[RPBE at r2SCAN's lattice] zircon-type HfO4Si, Si-site B, Q = -1 e, point symmetry -42m (D2d): ⟨d(B–O)⟩ over 4 O neighbors of the defect B = 1.509 angstrom